Simulation summary

With r2SCAN, we obtain for the (201) surface of EuH2 [Pnma] a surface energy γ of 0.79 J/m².
Calculations on the (010) surface of Cu2PdTe6 [P21/c] with r²SCAN+rVV10 yield a surface energy γ of 0.39 J/m².
With r2SCAN, we obtain for Mg₇WBe₈Si₁₆P₃₂ [I-4, No. 82] a mean atomic volume of 18.7 Å³/atom.
With HSE06, we obtain for Si₅₃Sb [F-43m, No. 216] a theoretical E_gap of 0.00 eV.
Calculations on the (100) surface of K6CdBr8 [Fm-3m] with r²SCAN+rVV10 yield a CBM depth below vacuum (semi-local functional) of 2.39 eV and a depth of the valence band maximum below the vacuum level in semilocal DFT of 6.38 eV.
Calculations on BaCoO₂ [P3₁21, No. 152] with r2SCAN yield a ΔEf of -2.00 eV atom⁻¹.
With LDA, we obtain for interstitial N (Nᵢ) in Pd₁₆B₃ [C2/c, No. 15] a N–host binding energy for a single guest atom of -1.49 eV, a relaxation volume of one N interstitial of 10.7 Å3 and a change in total magnetization of the cell upon insertion of one N atom of 0.00 μ_B.
Calculations on Hf₂Bi [I4/mmm, No. 139] with r2SCAN yield a shear elastic modulus of 13 GPa and a Young's modulus of 37 GPa.
With r2SCAN, we obtain for TiMn₆Sn₆ [P6/mmm, No. 191] (remark: the magnetic order is undecided) a maximum local magnetic moment of 3.58 μ_B, a Js of 0.00 T and a magnitude of the spin polarisation of the Fermi-level density of states of 0.00 %.
Calculations on Ge replacing Se (Ge_Se) in ordered Mg₀.₄Cd₀.₆Se [I-4m2, No. 119] with r²SCAN+rVV10, against HSE06's band edges yield an EC − ED of 1.44 eV and a deepest defect level measured from the nearest band edge of 0.82 eV.
Calculations on FeNi₅ [C2/m, No. 12] with r2SCAN yield a ρ of 9.03 g/cm^3, an energy above the lowest-energy combination of other phases of 41 meV atom⁻¹, a cohesive energy of the solid of 4.68 eV atom⁻¹ and an electronic DOS g(EF) of 0.87 per eV per atom.
Calculations on a (001)-oriented surface of LaPd₃Pt₂ [Cmmm, No. 65] with r2SCAN yield a surface energy γ of 1.64 J/m².